DFT results

Within PBEsol, Fe₃V₂Ta(110) surface in P4/mmm (t_film = 9.9 Å) is found to have a surface energy of 2.9 J/m2.
Within r2SCAN, ZnSiO₃(010) surface in Pnc2 (t_film = 7.2 Å) is found to have a surface energy of 0.7 J/m2.
Mg₅CaP₄(112̄0) surface in P3̄m1 (t_film = 4.2 Å) was studied in LDA (remark: doubtful: it includes the strain energy of another functional's geometry), where its surface energy equals 0.9 J/m2.
Cd₂EuSb₂(0001) surface in P3̄m1 (t_film = 14.9 Å) was studied in PBEsol+SOC, where its surface energy equals 0.4 J/m2.
Within r2SCAN+D3(BJ)-ATM, Ga₄NP₂Sb(112̄0) surface in P3m1 (t_film = 5.7 Å) is found to have a surface energy of 0.5 J/m2.
Within r2SCAN+rVV10, Pb₅Se₂Te₃(100) surface in Immm (t_film = 8.9 Å) (remark: doubtful: the cells may differ in a second way, such as a distortion that only some of them made, so their differences needn't come from the stated change) is found to have a surface energy of 0.4 J/m2.
Ir₂Zr(001) surface in I4₁/amd (t_film = 6.2 Å) was studied in PBEsol, where its surface energy equals 2.7 J/m2.
Ga₂ZnPdSr(100) surface in I4̄m2 (t_film = 4.4 Å) was studied in HSE06 (remark: doubtful: it includes the strain energy of another functional's geometry), where its surface energy equals 0.9 J/m2.
Within r2SCAN, Al₅Ti(010) surface in C2/m (t_film = 12.8 Å) is found to have a surface energy of 0.9 J/m2.
Au₃Ni(110) surface in P4/mmm (t_film = 10.2 Å) was studied in HSE03 (remark: doubtful: it includes the strain energy of another functional's geometry), where its surface energy equals 1.2 J/m2.
Ni₅Sc₄Sr(110) surface in P4/mmm (t_film = 6.8 Å) was studied in HSE12 (remark: doubtful: it includes the strain energy of another functional's geometry), where its surface energy equals 1.1 J/m2.
Within PET-MAD-S 1.6+D3(BJ) (machine-learned potential), TiBaS₄(001) surface in C2/c (t_film = 11.1 Å) is found to have a surface energy of 0.4 J/m2.
Sn₆Co₄Mg(001) surface in I4̄2m (t_film = 14.0 Å) was studied in LDA (remark: doubtful: it includes the strain energy of another functional's geometry), where its surface energy equals 1.4 J/m2.
Within PET-MAD-S 1.6 (machine-learned potential), ZnRh₂Ge(110) surface in Fm3̄m (t_film = 6.3 Å) is found to have a surface energy of 1.4 J/m2.
AgPdCa₄(110) surface in P4/mcc (t_film = 10.4 Å) was studied in SevenNet-0 (machine-learned potential), where its surface energy equals 0.3 J/m2.
ZnSr₄Ba(110) surface in P4/mmm (t_film = 8.5 Å) was studied in PBEsol, where its surface energy equals 0.4 J/m2.
Within LDA, GaIrCaBa(112̄0) surface in R3m (t_film = 8.6 Å) (remark: doubtful: it includes the strain energy of another functional's geometry) is found to have a surface energy of 0.9 J/m2.
Within MACE-MPA-0 (machine-learned potential), the (010) surface of NaNiO2 in P21/c (4.5 Å film) is found to have a surface energy of 1.1 J/m2.
Within MACE-MPA-0 (machine-learned potential), CsCl-type GaRh(110) surface (t_film = 10.6 Å) is found to have a surface energy of 1.2 J/m2.
Zn₅SSe₂Te₂(100) surface in I4̄m2 (t_film = 8.2 Å) was studied in LDA (remark: doubtful: it includes the strain energy of another functional's geometry), where its surface energy equals 0.5 J/m2.
Within r2SCAN+SOC, Al₄ScY₅(110) surface in P4/mmm (t_film = 10.1 Å) (remark: doubtful: it includes the strain energy of another functional's geometry) is found to have a surface energy of 1.2 J/m2.
The (10-10) surface of Mg5Y in R32 (9.6 Å film) was studied in r2SCAN (remark: doubtful: it includes the strain energy of another functional's geometry), where its surface energy equals 0.9 J/m2.
Within r2SCAN, NiBaSi(100) surface in P4/nmm (t_film = 12.0 Å) is found to have a surface energy of 0.8 J/m2.
Within PBEsol, PdRh₂(100) surface in I4/mmm (t_film = 5.4 Å) is found to have a surface energy of 2.6 J/m2.
Within PET-OMat-S (machine-learned potential), perovskite HfBaS₃(001) surface (t_film = 3.5 Å) is found to have a surface energy of 0.8 J/m2.
AlCu₂Co(010) surface in C2/m (t_film = 4.0 Å) was studied in PET-OMat-S (machine-learned potential), where its surface energy equals 1.9 J/m2.
The (10-11) surface of PdTl2F6 in P-3m1 (10.4 Å film) was studied in SevenNet-l3i5 (machine-learned potential), where its surface energy equals 0.1 J/m2.
Mo₄W₃Nb₂(0001) surface in P3̄m1 (t_film = 16.6 Å) was studied in HSE06 (remark: doubtful: it includes the strain energy of another functional's geometry), where its surface energy equals 3.7 J/m2.
RuCaBN(100) surface in P4/nmm (t_film = 5.4 Å) was studied in PET-OMAD-S (machine-learned potential), where its surface energy equals 1.8 J/m2.
NiPdCo₄(010) surface in Amm2 (t_film = 7.6 Å) was studied in HISS (remark: doubtful: it includes the strain energy of another functional's geometry), where its surface energy equals 1.1 J/m2.
Al₃RhRu₃Ti(110) surface in P4mm (t_film = 10.6 Å) was studied in HSE06 (remark: doubtful: it includes the strain energy of another functional's geometry), where its surface energy equals 2.6 J/m2.
Ag₂SiTe₃(010) surface in Cmc2₁ (t_film = 11.4 Å) was studied in WC (remark: doubtful: it includes the strain energy of another functional's geometry), where its surface energy equals 0.2 J/m2.